{"formula": "a-SiCN:H with 39 at.% H (modeled as Si36N22C28H54)", "case": "reaction Si-CH3 + HBr → Si-Br + CH4 of one molecule with one Si-CH3 bond, scissile bond of 1.88 Å chosen to give a low-energy transition structure, attacked Si center bearing 1 N and 3 C, departing C bearing 3 H and 1 Si, angled 106°, 112° and 116° from that bond", "xc": "PBE0-D3(BJ) on r²SCAN+rVV10 geometries", "remark": "the glass is a bond-switching model", "calculated electronic gap of the cell at k = 0 before the gas molecule enters [eV]": 5.46, "calculated Γ-point band gap of the supercell in the pre-reaction complex [eV]": 5.45, "calculated zone-center band gap of the transition-state supercell [eV]": 5.44, "calculated Γ-point band gap of the product supercell [eV]": 5.42}